Computed values

1. bare TiN (100) substrate, surface Ti atom (bonded to 5 N, and to C of the adsorbate; 0.1 Å below the adsorbate-free surface's top heavy atom) beside intact adsorbed AlMe2Cl, coverage 0.86 × 10¹⁴ cm⁻²: r2SCAN on r2SCAN+rVV10 geometries Bader atomic charge q(Ti) in the electronic ground state 1.81 e, QTAIM charge of Ti in the presence of the core hole, including the hole's charge 1.43 e
2. clean C54-TiSi2(001), surface Ti atom (bonded to 8 Si, and to O of the adsorbate; level with the adsorbate-free surface's top heavy atom; one of 2 alike) beside intact adsorbed acetic acid, coverage 0.64 × 10¹⁴ cm⁻²: r2SCAN on r2SCAN+rVV10 geometries (remark: the thin slab distorts; the surface is metastable, as it has a lower form) Bader atomic charge q(Ti) in the electronic ground state 1.28 e, QTAIM charge of Ti in the presence of the core hole, including the hole's charge 0.89 e, range of initial-state Ti 2p3/2 core-level shifts among like atoms (max − min) 0.07 eV
3. TiO2(001) (anatase, hydroxylated, terminal OH at 4.7 nm⁻²), surface Ti atom (bonded to 5 O, and to O of the adsorbate; 1.5 Å below the adsorbate-free surface's top heavy atom) beside the adsorbed product of the step O-Ti(OiPr)3* + H2O → O-Ti(OH)(OiPr)2* + iPrOH (earlier: Ti(OiPr)4 binds at O-H and loses OiPr as iPrOH), coverage 0.78 × 10¹⁴ cm⁻²: r2SCAN on r2SCAN+rVV10 geometries (remark: the real surface's full reconstruction is left out; the product may have lower forms) Bader atomic charge q(Ti) in the electronic ground state 2.32 e, QTAIM charge of Ti in the presence of the core hole, including the hole's charge 2.10 e
4. TiN(001)/m-HfO2(010)/TiN(001) stack, Ti atom (bonded to 1 H at 1.92 Å and 5 N at 2.01 to 2.14 Å; bonded to the added H; in the electrode's outer plane) at H on O's site (1.8 Å into the monoclinic HfO2(010) from the electrode's outer plane) in a stack: DFT (r2SCAN) (remark: one small model of the interface; the stack has a lower, rebuilt form) net atomic charge of Ti from Bader analysis of the ground state 1.77 e
5. amorphous HfO2 and amorphous SiO2 between TiN(001) electrodes with 1.7 more O per nm², Ti atom (bonded to 1 O at 1.85 Å and 5 N at 2.12 to 2.25 Å; in the electrode's outer plane against the amorphous SiO2) in a stack: DFT (r2SCAN) (remark: one small model of the interface) net atomic charge of Ti from Bader analysis of the ground state 2.07 e
6. Ti single atom on freestanding graphene with a V6 hole (one C6 ring removed) edged by 6 substitutional O atoms, at the site where it adsorbs: r2SCAN+rVV10 Ti Bader charge 0.96 e, atomic moment of titanium by Hirshfeld analysis 2.76 Bohr magnetons, net spin magnetization 2.93 Bohr magnetons, nearest-neighbour Ti–O distance 2.18 Å
7. o-phase Hf0.5Zr0.5O2 MIM stack (TiN(111) electrodes, O excess of 5.6 atoms nm⁻²), Ti atom (bonded to 3 N at 1.98 to 2.09 Å, 2 O at 2.17 to 2.18 Å and 1 Cl at 2.43 Å; bonded to the added Cl; in the electrode's outer plane that the polarization points away from) at Cl on O's site (1.6 Å into the orthorhombic Hf0.5Zr0.5O2 from the electrode's outer plane that the polarization points away from) in a stack: DFT (r2SCAN) (remark: one small model of the interface; the oxide has a head-to-head domain wall) net atomic charge of Ti from Bader analysis of the ground state 1.69 e
8. Nb in Im-3m, Ti on Nb's site at the top of the slip by 1/2[1-11] on (110): DFT (r2SCAN) Bader charge on Ti at the site closest to the fault plane 0.86 e, nearest-neighbour distance of Ti at the site closest to the fault plane 2.824 Å, net atomic charge of Ti from Bader analysis, far from the fault 0.93 e, nearest-neighbor distance of Ti far from the fault 2.873 Å, relaxation volume at a bulk-like site far from the fault plane -1.0 Å3
9. tetragonal strontium titanium trioxide, Zn_{Ti} defect, charge -2, atom: Ti with 6 O at 1.83 to 2.03 Å, 3.9 Å from the defect: DFT (r2SCAN) ground-state q_Bader(Ti) 2.28 e, Bader charge difference Δq of Ti (defective minus pristine crystal) -0.02 e